DFT results

Crystal	System	Functional	Remark	Result
clean TiN(100)	surface Ti atom (bonded to 5 N, and to Cl of the adsorbate; 0.1 Å below the adsorbate-free surface's top heavy atom; one of 2 alike) beside intact adsorbed AlMeCl2, coverage = 0.86/nm2	r²SCAN on r²SCAN+rVV10 geometries	-	Bader effective charge of titanium in the ground state 1.82 e; final-state partial charge on Ti from Bader analysis, including the charge of the core hole 1.44 e
bare anatase TiO2(101)	surface Ti atom (bonded to 5 O, and to O of the adsorbate; 0.7 Å below the adsorbate-free surface's top heavy atom) beside intact adsorbed SiMe3(OMe), coverage 0.86 per nm²	r²SCAN on r²SCAN+rVV10 geometries	less sure, as electrons probably drifted into a level that the hole pulls down	final-state partial charge on Ti from Bader analysis, including the charge of the core hole 2.10 e